Crystal  Space group  System  Theory  Calculated VBM–CBM gap [eV]  experiment
BBaF4I  #216  with the lattice vectors of SrBF4I  revPBE  5.08  -
GaO3Sc  #161  5 GPa  GGA-PBE  3.94  -
LiAsCr4O8  I-4m2  +1% biaxial strain in the (001) plane  revPBE  0.84  -
HfZrNi2Si4  Pm  +3% biaxial strain in the (001) plane  GGA-PBE  0.00  -
O6Pb2TiZr  #123  -  GGA-PBEsol  1.65  -
CaI6Mg2  -  freestanding sheet  HSE  4.61  -
MoTe4W  #187  -  DFT-LDA  0.60  -
SnGeSi6  Cm  +1.6% biaxial strain in the (010) plane  vdW-DF-cx  0.17  -
CaCd2Cl8Mg  #10  -  PBEsol+D3(BJ)  3.67  -
BaCuGaP2  #119  -  WC  0.00  -
PtSiZr  #216  with the lattice vectors of TiPtSi  GGA-PBEsol  1.60  -
AlN  F-43m  +0.8% biaxial strain in the (001) plane  GGA-PBE  3.21  unstrained AlN (zinc blende, F-43m): band gap = 5.34 eV (indirect)
BiSb3Se6  -  freestanding sheet, under an in-plane biaxial strain of +1.5%  HSE06@PBE  0.89  -
Ga2NP  P3m1  +0.75% uniaxial strain along [11-20]  GGA-PBE  0.00  -
O2Sn  #186  biaxial ε∥ = +1.5%, (0001) plane  PBE0@PBE  3.45  O2Sn (P42/mnm): band gap = 3.6 eV (n-type)
ε-Ag3Sn  Pmmn  +3% biaxial strain in the (010) plane  DFT-LDA  0.00  unstrained Ag3Sn (Pmmn): band gap = 0 eV (a metal, no gap)